Calculated properties

1. ZnHgTi2O6 in R3: DFT-PBEsol cell volume per atom 11 Å^3/atom